Formula & Space group & Case & Theory & Result \\
\hline
hexagonal ZrNi3Si2 & P6/mmm, no. 191 & substitutional Ti impurity at the Zr site, site fraction 1/6 & MGGAC & DOS near EF (about ±0.4 eV) 0.464 states/eV per atom; spin polarisation near the Fermi level -2.26 %; M_tot per cell 10.65 μ_B; maximum local spin moment 1.031 μ_B \\
tetragonal Ti2Pt & I4/mmm, no. 139 & substitutional Co impurity at the Pt site, site fraction 1/9 & DFT-r2SCAN & DOS near EF (about ±0.4 eV) 0.653 states/eV per atom \\
tetragonal La7BiSb2N2 & I4/mmm, no. 139 & substitutional F impurity at the N site, dopant: F, 25% & DFT-PBEsol & DOS near EF (about ±0.4 eV) 0.869 states/eV per atom \\
cubic NbPdCu4 & F-43m, no. 216 & substitutional Mo impurity at the Nb site, site fraction 1/4 & SOGGA & DOS near EF (about ±0.4 eV) 0.597 states/eV per atom \\
La3Cu2Al3 & P21/m & - & DFT-r2SCAN & DOS near EF (about ±0.4 eV) 0.691 states/eV per atom \\
Ti5Se4 & I4/m & - & DFT-r2SCAN & DOS near EF (about ±0.4 eV) 0.702 states/eV per atom \\
TiS2 & P42/mnm & - & optB86b-vdW+SOC & DOS near EF (about ±0.4 eV) 0.217 states/eV per atom \\
monoclinic Ga6NAs4Sb & Cm, no. 8 & neutral interstitial Ga, 36 atoms per supercell & DFT-r2SCAN & DOS near EF (about ±0.4 eV) 0.131 states/eV per atom \\